Compound  Symmetry  Theory  Atomic volume [Å^3/atom]
LaRh2O6  P-31m  DFT (r2SCAN)  13.3
CoCuAl3  I4mm, tetragonal  DFT-PBEsol  12.8